formula; functional; valence band discontinuity ΔEv (positive if higher in BN) [eV]; conduction band discontinuity ΔEc (positive if higher in BN) [eV]
hexagonal BN(0001) deposited on hexagonal MoS2(0001); r2SCAN+rVV10 with HSE06 band edges; -0.55; 3.52